CdNiO2 [P3m1]; PET-OMat-S (machine-learned potential); volume 14.5 Å³/atom